Computed values

1. N on O's site in amorphous InGaZnO4 (cooled at 270 K/ps), at an O site originally bonded to Ga at 1.88 Å, In at 2.08 Å, Zn at 2.28 Å, In at 2.36 Å: HISS (remark: a learned potential made the glass; not checked against measurements, and a related check on crystals missed; a single hole may be bound too weakly; one site in one model; includes a lasting rearrangement of the glass) effective correlation energy U 0.44 eV
2. methylated a-SiO2 representing SiOCH, with surface densities of 2.8 nm⁻² for Si-CH3 and 1.4 nm⁻² for OH, reaction ethanedithiol → C2H5S2* + H* (by S-H scission, opening one of the surface's Si-O bonds; ethanedithiol = 1,2-ethanedithiol), 1.45 nm² cell, gas at 10 Pa: transition-state theory on HSE06-D3(BJ)//r2SCAN+rVV10 (remark: r2SCAN+rVV10 missed its lab check on sticking probabilities; one patch of a glass that a learned potential made; the slab may have a lower form) Arrhenius activation energy Ea with the adsorbed state as initial state, T = 250 °C 1.37 eV, log10(k/s⁻¹) from the adsorbed state at 250 °C -1.4, log10 of the rate constant of the reverse reaction in s⁻¹ at 250 °C 4.1, lg(rf / s⁻¹) per site, reverse reaction excluded, T = 250 °C -5.4
3. SiMeCl3 adsorbed on amorphous HfO2 with 6.7 OH per nm², coverage 0.84 per nm², reacted: split into SiCH3Cl2 (on O) and Cl (on Hf), 1 Si-Cl bond opened: HSE06-D3//r2SCAN+rVV10 (remark: not checked against measurements; one small patch, and a learned potential made the glass; other products may be lower) reaction energy for chemisorption from the gas, with reaction at the surface (negative = exothermic) -2.23 eV
4. bare Ru(0001), reaction Ru(EtCp)(NC4H4) → Ru(EtCp)* + NC4H4* (Ru(EtCp)(NC4H4) = (ethylcyclopentadienyl)(pyrrolyl)ruthenium) at a full inhibitor layer of butanethiol (bound by BuSH → C4H9S* + ½ H2; 5.7 per nm²), less one molecule per cell,, 1.57 nm² cell: r2SCAN+rVV10 (remark: not checked against measurements; the inhibitors move aside, over an unknown barrier) ΔE, separated reactants → adsorbed products 0.47 eV
5. diamond cubic Si [Fd-3m, no. 227], In at a substitutional site, charge 0, spin 1/2, about Cs symmetry, nucleus: Si with 4 Si at 2.34 to 2.36 Å, 6.16 Å from the atom with the most spin: DD-PBE0 on HSE06 geometries (remark: the cell is far too small for this state) spin density integrated over the atom's Voronoi cell 0.017 electrons
6. ZrO2 [P42/nmc], Mn on Zr's site: HSE06 (remark: less sure for a partly filled d or f shell; the host's gap may be too narrow; this method missed its lab check) E(-/2-) - E_VBM 2.66 eV, E_CBM - E(-/2-) 3.07 eV
7. the reaction CH2NC* → CH2* + CN* on N-terminated ε-TaN(10-11): optB88-vdW//rev-vdW-DF2 (remark: the same calculation in rev-vdW-DF2 missed its lab check) ETS − EIS, with the adsorbed reactant as initial state 0.91 eV
8. fluorine adatom on fluorine-precovered molybdenum (110) (7.1 × 10¹⁴ preadsorbed atoms/cm²), 1.12 nm² cell: r2SCAN+rVV10//rev-vdW-DF2 (remark: the same calculation in rev-vdW-DF2 missed its lab check on clean surfaces; the layer rearranges into a higher form than its reference, and a lower one may exist) E_ads (negative if bound) -4.94 eV, ΔE_ads relative to the clean surface (positive = weaker adsorption) 0.20 eV
9. corundum (Al2O3), Zn–H defect pair (Zn_Al–H_i), charge 0, C1 symmetry, local vibrational mode: the 2nd highest of 3, a bend or wag of H across its bond to O: PBEsol at r2SCAN's lattice harmonic vibrational wavenumber 1272 1/cm
10. bond scission of adsorbed WOBr2 that gives WBr2* and O* on tungsten (110): harmonic transition-state theory on rev-vdW-DF2 (remark: this method missed its lab check on barriers) log10 k_fwd (s⁻¹) at 200 °C 8.9, log10 k_fwd (s⁻¹) at 300 °C 9.5, log10 k_fwd (s⁻¹) at 400 °C 9.9, base-10 logarithm of the per-site reverse rate constant in s⁻¹ at 300 °C and unit coverages 1.5
11. aqueous [Zr(OH)2(H2O)6]²⁺, dodecahedral, singlet: B3LYP-D4/C-PCM with no outer waters shortest distance from Zr to a coordinated hydroxide oxygen 1.996 Å, longest Zr–OH bond length 2.001 Å, min. Zr–water bond length 2.300 Å, longest Zr–OH2 bond length 2.392 Å